r²SCAN + defect scattering theory run on Al2 Sc1 (space group Fd-3m), V_{Sc}-C_{i} complex, in a hole beside the vacant site (remark: not checked against measurements) finished: residual resistivity increase per at.% of defects, dilute limit = 39.2 μΩ cm per at.%
HSE06 on r²SCAN geometries run on ZnO (P63mc) with Mn on 6.25% of the Zn sites (2.6×10²¹ cm⁻³), periodic array of neutral dopants, at the undoped r2SCAN lattice, no spin-orbit coupling (remark: not checked against measurements; one dopant per cell can't show mixed charge states) finished: free carriers per dopant in the host bands = 0.00
rev-vdW-DF2 run on amorphous SiO2 surface carrying 4.1 × 10¹⁴ OH/cm², band of the rock of CH2 bonded to C and N (mixed with the rock of CH3 bonded to C; 2 modes per cell) at the reacting site after the step O-H* + SiMe3(NEt2) → O-SiMe2(NEt2)* + CH4, 1.5 nm² cell (remark: such values missed their lab check in r2SCAN+rVV10; one small patch, and a learned potential made the glass; the product may have lower forms) finished: intensity-weighted average harmonic wavenumber = 760 cm⁻¹
rev-vdW-DF2//r²SCAN+rVV10 run on fluorine-terminated germanium (110) with one Ge-F bond per top-layer atom, etch step (*Ge)(*GeF)GeF2 + H2O(g) → (*Ge)GeF2(OH) + *GeHF (H2O breaking the Ge-Ge chain bond; once the site has reacted with 1 F2), 1.36 nm² cell (remark: r2SCAN+rVV10 missed its lab check on barriers) finished: intrinsic activation barrier (referenced to the adsorbed reactants) = 0.98 eV, saddle-point energy relative to the separated-reactant asymptote = 0.30 eV, backward activation energy Ea,b = 0.61 eV
r²SCAN+rVV10 run on β-Si3N4(0001) with 6.0 NH2 and 6.0 NH per nm², band of the symmetric N-H stretch of weakly hydrogen-bonded NH2 bonded to Si (4 modes per cell) at the reacting site before the step Ru(chd)(CO)3 → Ru(chd)(CO)2* + CO (chd = 1,3-cyclohexadiene), 1.5 nm² cell finished: d_avg of the bonds involved in the stretching mode = 1.011 Å, axial component of the bond's Cartesian interatomic force constant = 41.8 eV/Å², HB length (H...N) = 2.24 Å
LAK with a full core hole on r²SCAN geometries run on amorphous indium gallium oxide with an atomic In:Ga ratio of 2:1, O atom (of a hydroxyl; neighbours In at 2.13 Å (which has 6 O), In at 2.29 Å (6 O), In at 2.31 Å (5 O); H at 0.989 Å; 0.99 Å from the defect) at interstitial H (charge +1; as a hydroxyl; nearest metals In at 2.3 Å, In at 2.6 Å, In at 2.7 Å, In at 2.7 Å and Ga at 3.0 Å), 1 eV broadening, energy scale calibrated to ZnO's measured peak (remark: not checked against measurements; a learned potential made the glass) finished: O K-edge XANES peak height (absolute cross section, peak 1 of 3) = 0.97 Mb, O K-edge XAS intensity at the top of peak 2 of 3 (as a cross section) = 0.95 Mb, O K-edge absorption cross section at the 3rd of 3 peaks = 0.46 Mb
binary-encounter-Bethe (BEB) theory on G0W0 levels//ωB97X-D3(BJ) run on gaseous MoSCl3, name: trichlorosulfidomolybdenum (remark: not checked against measurements) finished: total EI cross section (10 eV) = 0.104 Å², total EI cross section (12 eV) = 0.529 Å², total EI cross section (15 eV) = 3.07 Å², total EI cross section (20 eV) = 7.80 Å², total EI cross section (30 eV) = 13.7 Å², total EI cross section (50 eV) = 18.1 Å²
binary-encounter-Bethe (BEB) theory on G0W0 levels//ωB97X-D3(BJ) run on gaseous Mo(NtBu), name: (tert-butylimido)molybdenum (remark: not checked against measurements; a ground state's spin is unsure) finished: electron-impact ionization rate constant (Maxwellian EEDF, Te = 2 eV) = 2.8e-15 m³/s, electron-impact ionization rate constant (Maxwellian EEDF, Te = 3 eV) = 1.2e-14 m³/s, electron-impact ionization rate constant (Maxwellian EEDF, Te = 5 eV) = 4.8e-14 m³/s, electron-impact ionization rate constant (Maxwellian EEDF, Te = 10 eV) = 1.9e-13 m³/s
DFT-HSE06 run on alpha-Al2O3 (space group R-3c), Ga on Al's site next to Y on Al's site, charge +1, spin 1/2, about C1 symmetry, nucleus: O with 4 Al at 1.87 to 2.02 Å, 2.43 Å from the atom with the most spin finished: l = 1 component of the spin population in the atom's PAW sphere = 0.119 electrons
r²SCAN+rVV10//rev-vdW-DF2 run on the reaction CO* → C* + O* on Si-terminated NbSi2(10-12) precovered with 13.7 Si per nm², 1.53 nm² cell (remark: the same calculation in rev-vdW-DF2 missed its lab check on clean surfaces' barriers; the surface itself rearranges; the layer has a lower arrangement that the search missed) finished: intrinsic activation energy of the surface step, from the adsorbed reactant = 0.91 eV
r²SCAN+rVV10//rev-vdW-DF2 run on an adlayer of NO on Rh(100), 1.16 nm² cell (remark: a forced packing, past saturation) finished: coverage-averaged adsorption energy at 14.6/nm², per adsorbate, negative when stable = -2.16 eV
HSE06 on r²SCAN geometries run on amorphous InGaZnO_x (In/Ga/Zn molar ratio 5/1/6), O atom (bonded to 4 In; 3.09 Å from the defect) at an O vacancy holding one H (charge +1; as H on metal; the missing O was bonded to 3 In; nearest metals In at 2.1 Å, In at 2.3 Å, In at 2.5 Å, Zn at 3.4 Å and In at 3.5 Å) (remark: such values missed their lab check; a learned potential made the glass) finished: C_Q (e²qQ/h) of ¹⁷O = 3.26 MHz
DFT-PBEsol run on a 5-atom Zn cluster on bare β-Mo2N(001), unreacted with the surface (remark: the same calculation in r2SCAN+rVV10 missed its lab check) finished: energy of the heaped or upright form relative to the flat-lying form = 1.62 eV
LAK on r²SCAN geometries run on amorphous In-Zn oxide (In:Zn = 1:3), Zn atom (bonded to 4 O; 2.84 Å from the defect) at interstitial H (charge -1; as a hydroxyl; nearest metals In at 2.5 Å, Zn at 2.5 Å, Zn at 2.6 Å, Zn at 2.6 Å and Zn at 2.7 Å) (remark: such values missed their lab check; a learned potential made the glass; it may ionize in a larger cell; metals trap two of the electrons, and in HSE06 such forms are almost never as stable as charge +1; includes a lasting rearrangement of the glass) finished: nuclear quadrupole coupling constant C_Q of ⁶⁷Zn = 18.2 MHz
r²SCAN+rVV10 run on amorphous La2Si2O7, reaction La-O + H2 → La-H + H-O of one molecule with one La-O bond, at one 2.53 Å bond picked as typical, with the attacked La bonded to 8 O, and the leaving O to 4 La at angles of 93°, 103° and 111° to the bond (remark: barely checked against measurements; a learned potential made the glass; other bonds change too; probably about 0.2 eV too low, to judge by coupled cluster on molecules; the search is unsure in glasses with a metal) finished: ΔE‡ relative to the molecule's lowest minimum beside the bond = 1.56 eV
r²SCAN-D4/SMD//B3LYP-D4 run on Sc-N bond cleavage of Sc(OH)2(H2O)-NHSc(OH)2(H2O) by aqueous H2O2 on a path conserving the O-O bond of H2O2, with Sc(OH)2(H2O)-NHSc(OH)2(H2O) a cluster model of ScN, 3 further explicit waters, etchant at 1 mol/L, a path on which the metal first binds the new group (remark: this method missed its lab check; the metal has fewer neighbors than in many solids, so may react far more easily than its film; the metal may hold too few waters; ωB97M-V's barriers on metals are below measured ones; forms with a further bridge, which can be much lower, were left out) finished: Gibbs free energy barrier at 25 °C (largest rise from the reactants or any preceding minimum, including off-path minima) = 48.2 kJ mol⁻¹, log10 of the Eyring rate constant per bond (s⁻¹) at 25 °C and 1 M etchant = 4.3
B3LYP-D4/C-PCM run on first intermediate in the aqueous cleavage of the Si-H bond of Si-H at a corner of a ten-atom cage cut from silicon and capped with H, as on a (111) face (a cluster model of silicon) by water (helped by NH3), 3 further explicit waters, etchant at 1 mol/L, associative path; at this point: adduct finished: Si-H bond distance (bond to the leaving group) = 1.491 Å, new-bond length d(Si–O) = 1.798 Å, entering group–reaction centre–leaving group bond angle = 97 °
optB88-vdW on rev-vdW-DF2 geometries run on unmodified copper (100), ordered monolayer of the alcohol C8H18O (R-OH → RO* + ½ H2, R = octyl), 5.26 molecules per nm², 2 per cell (remark: not checked against measurements) finished: grafting energy per molecule from the vapour onto the ungrafted surface (favourable when negative) = -1.36 eV
DFT-HSE06 run on HZO (space group Pc), N_{O}-Al_{Zr} complex, polar orthorhombic phase, Hf and Zr in alternate (001) planes, charge +1, spin 1/2, on the O site with 1 Hf and 2 Zr at a mean 2.11 Å, about C1 symmetry, nucleus: Al with 4 O at 1.81 to 2.01 Å and 1 N at 1.93 Å, part of the defect, 1.93 Å from the atom with the most spin finished: ²⁷Al CQ = -9.75 MHz, EFG asymmetry parameter η = 0.46, ∫(ρ↑ − ρ↓) dV over the atom's Voronoi cell = -0.005 electrons, l = 0 projected spin population in the atom's PAW sphere = -0.004 electrons, l = 1 component of the spin population in the atom's PAW sphere = -0.004 electrons
HSE06 ΔSCF on r²SCAN+rVV10 geometries run on hydroxylated anatase TiO2(001) at a terminal OH coverage of 4.7 nm⁻², C atom (bonded to 2 H and 2 C) of intact adsorbed EtCOOH, coverage 0.78 per nm² (remark: not checked against measurements; the real surface's full reconstruction is left out) finished: core-level C 1s binding-energy shift (relative to C bonded to 2 H and 2 C in gaseous EtCOOH) = -0.45 eV
DFT-r2SCAN run on carbon (space group Fd-3m), Re_{C} defect, charge -1 (remark: such values missed their lab check; one k-point can split like atoms by about 0.3 eV) finished: mean initial-state C 1s binding energy shift of 4 atoms at 1.8 Å from the defect centre, relative to the pristine crystal = -2.52 eV, mean initial-state C 1s binding energy shift of 12 atoms at 2.6 Å from the defect centre, relative to the pristine crystal = -0.91 eV
r²SCAN on HSE06 geometries run on α-quartz germania (space group P3121), H_{i}-Y_{Ge} complex, charge +1, spin 1/2, about C1 symmetry, nucleus: H with 1 O at 0.99 Å, part of the defect, 2.55 Å from the atom with the most spin (remark: a lower, rearranged state exists) finished: ¹H isotropic hyperfine coupling constant = 0.09 MHz, ¹H dipolar hyperfine coupling T (A∥ = a_iso + 2T) = 4.00 MHz, ∫(ρ↑ − ρ↓) dV over the atom's Voronoi cell = -0.001 electrons
DFT-HSE06 run on wurtzite aluminum nitride, Hf_{Al}-Hf_{Al} complex, charge 0, spin 1, about Cs symmetry, nucleus: N with 3 Al at 1.84 to 1.88 Å and 1 Hf at 2.05 Å, 2.05 Å from the atom with the most spin, mean of 2 alike (remark: the ground state is unsure) finished: l = 1 component of the spin population in the atom's PAW sphere = 0.017 electrons
PBEsol on rescaled r²SCAN geometries run on purple plague (space group Fm-3m), Br trapped at a vacancy of Al, Br next to 4 Au and 6 Al, including the vacancy's formation, Br taken from Br2 gas, removed Al referred to the pure element (remark: not checked against measurements) finished: heat of solution without zero-point correction = 2.06 eV, solution energy including r2SCAN zero-point energy = 2.07 eV
HSE06 on r²SCAN geometries run on amorphous In-Ga oxide (In:Ga = 1:2), O atom (bonded to 2 In and 1 Ga; 2.67 Å from the defect) at interstitial H (charge -1; as a hydroxyl; nearest metals Ga at 2.5 Å, In at 2.6 Å, Ga at 2.8 Å, In at 2.9 Å and Ga at 2.9 Å) (remark: such values missed their lab check; a learned potential made the glass; metals trap two of the electrons, and in HSE06 such forms are almost never as stable as charge +1; includes a lasting rearrangement of the glass) finished: C_Q (e²qQ/h) of ¹⁷O = 5.01 MHz
DFT-HSE06 run on C_i point defect near the interface of a-HfO2 on a-InGaZn4O7, 0.4 Å into the amorphous HfO2 from interface 2, bonded to 3 O at charge +4, bonded to 2 O + 1 Zn at charge +2 (remark: one site in one model; one charge is only metastable; not converged with the cell's size; its depth differs with its charge; this method missed its lab check; includes rebonding) finished: configuration coordinate displacement ΔQ for the +4/+2 transition = 21.0 amu^½ Å
r²SCAN+rVV10 run on a bilayer of SnSSe (Se-Sn-S from the bottom) on PtSe2 with its upper layer shifted 7/12 of the cell's long diagonal from AbC CaB stacking, sites lettered from the bottom, anions in capitals, strained to a common lattice, AbC AbC is at 1/3 (remark: not checked against measurements) finished: E − E(AbC AbC) = 3.67 meV per unit cell, interlayer distance between facing atomic planes = 3.147 Å, potential step ΔV (upper minus lower vacuum) = -237.9 mV
DFT-r2SCAN run on 4H-silicon carbide, P_{Si}-Mg_{Si} complex, 4H polytype, charge 0, C1 symmetry, atom: the defect's P, with 4 C as neighbours finished: Einstein frequency along the stiffest axis (all other atoms fixed) = 562 cm⁻¹, ν̃_E (intermediate-stiffness axis, all other atoms fixed) = 506 cm⁻¹, ν̃_E (softest axis, all other atoms fixed) = 503 cm⁻¹
r²SCAN+rVV10 run on SiH2I2 + clean bixbyite In2O3(111) system, coverage 0.56 per nm², intact (remark: at best metastable, as a reacted form is lower in r2SCAN+rVV10) finished: deformation energy of the substrate = 0.76 eV, deformation energy of the adsorbate = 1.96 eV, interaction energy (E_int) of the distorted fragments, adsorbate and surface = -3.87 eV, nonlocal correlation contribution to the adsorption energy (dispersion) = -0.43 eV, change in zero-point energy upon adsorption = 0.03 eV, highest harmonic wavenumber of the adsorbate = 2028 cm⁻¹
LAK on r²SCAN geometries run on amorphous indium zinc oxide with an atomic In:Zn ratio of 1:5, metal with a share of the trapped electrons at interstitial H (charge -1; with two electrons trapped on metals) (remark: such values missed their lab check, which had only other elements; a learned potential made the glass; most sites may ionize in a larger cell; most sites include a lasting rearrangement of the glass; most sites are probably less stable than at charge +1) finished: site-averaged magnitude of C_Q for ¹¹⁵In (14 sites with In in that position) = 274 MHz, lower end of the range of ¹¹⁵In C_Q magnitudes at 14 indium sites = 122 MHz, highest absolute value of C_Q(¹¹⁵In) across 14 sites occupied by indium = 416 MHz, ¹¹⁵In C_Q magnitude std. dev. (1σ, 14 In sites) = 97 MHz, site-averaged magnitude of C_Q for ¹¹⁵In coordinated to 3 O (7 sites) = 333 MHz, site-averaged magnitude of C_Q for ¹¹⁵In coordinated to 4 O (6 sites) = 210 MHz
G0W0@ωB97X-D3(BJ)//ωB97X-D3(BJ) run on gaseous [LiBr]2, name: lithium bromide dimer finished: IE of occupied level 1, numbered from the top with degenerate levels merged = 10.1 eV
DFT-HSE06 run on Si on Hf's site near the interface of monoclinic HfO2(001) on amorphous SiO2, 3.9 Å into the monoclinic HfO2 from interface 1, at a site bonded to 7 O (remark: one site in one model; a metastable level; includes a wider rearrangement of the stack; this method missed its lab check) finished: trap level Et(+1/0) above EV of monoclinic HfO2 = 1.43 eV, depth of the (+1/0) transition level below the m-HfO2 conduction-band edge = 4.25 eV, ε(+1/0) − E_VBM, a-SiO2 = 1.99 eV, depth of the (+1/0) defect level below the conduction band edge of amorphous SiO2 = 5.49 eV